Calculated properties

TaSiAs (space group P4/nmm)
functional: PBEsol with spin–orbit coupling
dimensionless electron–phonon coupling (EPC) strength λ: 0.23
partial λ of the lowest three phonon branches relative to λ_tot: 26 %
superconducting transition temperature: 0.00 K
anisotropic T_c: 0.00 K
phonon-enhanced Sommerfeld coefficient: 2.1 mJ/(K² mol of formula units)
spin-summed density of states at the Fermi energy: 0.24 per eV per atom

PdFe2O5 (space group C2/c)
functional: r2SCAN+U
F_vib including zero-point energy at 50 K: 71 meV per atom
F_vib including zero-point energy at 100 K: 70 meV per atom
F_vib including zero-point energy at 200 K: 63 meV per atom
F_vib including zero-point energy at 298 K: 49 meV per atom
F_vib including zero-point energy at 600 K: -29 meV per atom
F_vib including zero-point energy at 1000 K: -188 meV per atom

BaSi6ON8 (space group Imm2)
functional: r2SCAN meta-GGA
barrier height for polarisation switching, upper bound: 434 meV per atom
upper limit of the intrinsic coercive field: 85.9 MV/cm
total-energy difference E(nonpolar reference) − E(polar): 434 meV per atom

Bi4Sc2Sr3 (space group C2/m)
functional: r2SCAN with spin–orbit coupling
remark: The undoped crystal's own electrons and holes change the coefficient by 10 μV/K or more up to 10¹⁸ per cm³ at 300 K, up to 10²⁰ at 600 K and up to 10²⁰ at 900 K, and the second set's often at heavier doping and lower temperature too. Those values hang on the gap, and on giving electrons and holes the same relaxation time. r2SCAN usually makes a gap too narrow. HSE06 gives these bands a gap of 0.49 eV
electrical conductivity per relaxation time σ/τ of the undoped material in its most conductive direction at room temperature: 0.060 ×10¹⁸ per Ω m s
electrical conductivity per relaxation time σ/τ of the undoped material in its most conductive direction at 600 K: 1.5 ×10¹⁸ per Ω m s
electrical conductivity per relaxation time σ/τ of the undoped material in its most conductive direction at 900 K: 4.7 ×10¹⁸ per Ω m s
second-largest principal value of intrinsic σ/τ at room temperature: 0.021 ×10¹⁸ per Ω m s
second-largest principal value of intrinsic σ/τ at 600 K: 0.51 ×10¹⁸ per Ω m s
second-largest principal value of intrinsic σ/τ at 900 K: 1.7 ×10¹⁸ per Ω m s